Calculated properties

Compound  Case  Theory  Remark  Isotropic C-13 hyperfine coupling of the atom with the most spin (charge state +1) [MHz]
C substituting for Si close to the interface between SiO$_{2}$ and 4H-SiC(11$\bar{2}$0)  site in the amorphous SiO$_{2}$ film, 0.6 Å off interface 2, bonds to 1 carbon and 3 oxygen  HSE06  one site in one model; this method missed its lab check  84.3